DFT results

HSE06 predicts that an In atom (bonded to 5 O at 2.08 to 2.26 Å; 2.7 Å from the defect's centre; 0.8 Å into the bixbyite In2O3 from the interface) at an O vacancy with added F (charge +1; 1.4 Å into the amorphous Al2O3 from the interface) in a stack of amorphous Al2O3 on bixbyite In2O3(001) (remark: one small model of the interface) has a net charge on In from ground-state IAO population analysis of 1.28 e.
HSE06 predicts that an In atom (bonded to 6 O at 2.03 to 2.36 Å; bonded to the added O; 0.9 Å into the amorphous In3GaZn2O8 from the interface) at interstitial O (charge -2; 0.7 Å into the amorphous HfO2 from the interface) in a stack of amorphous HfO2 film on amorphous In3GaZn2O8 (remark: one small model of the interface; includes a wider rearrangement of the stack) has a net charge on In from ground-state IAO population analysis of 1.16 e.